Computed values

PBEsol+D3(BJ) predicts that trigonal ordered Mg₀.₅Cd₀.₅S₀.₂₅Se₀.₇₅ (P3m1, #156) has a computed band gap of 1.15 eV. HSE06 gives zinc blende cadmium(II) sulfide (F-43m, #216) a computed band gap of 2.06 eV. When it is measured, the band gap is 2.4 eV (sphalerite).